Simulation summary

## rearranged F-containing amorphous Al2O3 after adsorption of 5.4 HF/nm², lateral cell area of 1.11 nm²
r²SCAN+rVV10 results
remark: a rebuilt layer, which a real surface needn't reach; from a provisional projection; one patch of a glass that a learned potential made
average F-Al ICOHP for added F bonded to 2 Al (at least one of them more than 0.6 Å above the F): -4.61 eV
mean ICOBI per F–Al bond for added F coordinated to 2 Al and lying more than 0.6 Å below at least one of them: 0.33